LaCu [R-3m] (on the lattice of SrCu) was studied in PBEsol, where its calculated VBM–CBM gap equals 0.00 eV.